Calculated properties

HSE06 on r2SCAN geometries gives an O atom (bonded to 2 In and 1 Ga; 3.18 Å from the defect) at an O vacancy holding one H (charge -1; as H on metal; the missing O was bonded to 1 In, 1 Ga and 1 Zn; nearest metals In at 1.7 Å, In at 2.0 Å, In at 2.3 Å, Zn at 2.3 Å and Zn at 3.7 Å) in amorphous oxide with a metal composition of In:Ga:Zn = 5:1:6 (remark: such values missed their lab check; a learned potential made the glass; the structure isn't a minimum in HSE06; metals trap two of the electrons, and in HSE06 such forms are almost never as stable as charge +1) a ¹⁷O quadrupolar coupling constant C_Q of 3.98 MHz.
optB88-vdW//rev-vdW-DF2 predicts that *SiH$_3$SiH$_2$ → *SiH$_3$ + *SiH$_2$ on the Si-terminated (111) facet of C54-TiSi$_2$ (remark: the same calculation in rev-vdW-DF2 missed its lab check) has an activation energy from the adsorbed reactant of 0.25 eV.